Computed values

Formula  Space group  System  Method  Remark  Result
hexagonal gallium mononitride  -  complex formed by a B-for-Ga substitution and a B-for-Ga substitution (BGa–BGa), charge +1, C1 symmetry, atom: the defect's B with the shorter distance to its nearest N, with 3 N as neighbours  DFT (r2SCAN)  further local modes may be missing  on-site IFC along the stiffest principal axis (rest of the lattice fixed) 27.1 eV/Å²; second-largest eigenvalue of the single-atom Hessian (all other atoms frozen) 26.3 eV/Å²; on-site force constant along the softest direction (all other atoms fixed) 17.0 eV/Å²
rutile germanium(IV) oxide  -  Fe-for-Ge substitution (FeGe), net spin 3 μB at charge +1 and 2 μB at charge 0  DD-r2SCAN  -  ε(+1/0) − Ev 0.74 eV; Ec − ε(+1/0) 4.26 eV
rutile tin(IV) oxide  -  N-for-O substitution (NO), net spin 2 μB at charge +3 and 1 μB at charge +2  HISS  it has rearranged away from the named sites; one charge is never the lowest (negative U); such values missed their lab check  vertical emission energy for recombination of a conduction band electron with the defect in charge state +3 0.92 eV; vertical photoionization energy for hole emission from charge state +3 3.13 eV
WC  P-6m2  WC-type structure, in uniaxial strain normal to (10-10), lateral lattice held  DFT (r2SCAN)  -  ρv² of the slowest elastic wave at 18% elongation 54.2 GPa